We ran DFT-LDA on a Sb-for-Te substitution (Sb(Te)) in Mo2S3Te (space group P3m1, No. 156) (1 of 4 replaced) (remark: doubtful: it includes the strain energy of another functional's geometry) and found that its substitution energy is 0.82 eV.